{"compound": "Sr2Bi2O2Te3", "space_group": "C2/m, monoclinic", "system": "(010) face, 6.4-Å-thick slab", "method": "PBEsol", "work function φ [eV]": 3.9}